DFT results

According to r2SCAN meta-GGA, NbRuCuSn [F-43m] has an energy above hull of 105 meV/atom, a cohesive energy of 5.12 eV/atom, a density of 9.88 g/cm³ and a formation energy with spin-orbit coupling of -0.145 eV/atom.